DFT results

Within DFT (r2SCAN), CsOH·2H2O in P4mm is found to have a net magnetization of 0.0 μB per atom.